Computed values

γ-GaSe, nanosheet, layer count 2 by PBE+D3(BJ) → average nearest-neighbor distance 2.468 Å, thickness between the outermost atoms 12.79 Å, average interlayer spacing 7.963 Å